Calculated properties

* a-GeSe$_{2}$, reaction Se-Se + H2S → Se-SH + H-Se of one molecule with one Se-Se bond, at one 2.36 Å bond picked as typical, with the attacked Se bonded to 1 Se and 1 Ge, and the leaving Se to 1 Ge and 1 Se at an angle of 98° to the bond, in the product: r2SCAN+rVV10 (remark: a learned potential made the glass) distance from the attacked Se to the leaving Se 3.63 Å, distance from the attacked Se to the molecule's S 2.20 Å, distance from the molecule's S to the transferred H 3.27 Å, distance from the leaving Se to the transferred H 1.47 Å